PET-OMat-S (machine-learned potential) gives Sn2CGe (P63mc) a shear modulus (Hill average) of 29.05 GPa, a Young's modulus (Hill average) of 75.41 GPa, an elastic constant C11 of 91.78 GPa, an elastic constant C12 of 42.07 GPa, an elastic constant C13 of 42.61 GPa and an elastic constant C33 of 127.1 GPa.